Calculations on aniline adsorbed on dried amorphous SiO2, with strained, exposed Si and 1.4 free OH per nm² (undissociated, 0.69 molecules/nm²) with rev-vdW-DF2//r²SCAN+rVV10 (remark: the same calculation in r2SCAN+rVV10 missed its lab check; one small patch, and a learned potential made the glass; the surface is metastable, as it has a lower form) yield an adsorption energy (negative if bound) of -1.64 eV.